## tetragonal NbPt<sub>6</sub>Al [#123]
r²SCAN results
abs(C<sub>Q</sub>) for Al: 0.371 MHz
highest nuclear quadrupole resonance frequency of aluminum: 0.111 MHz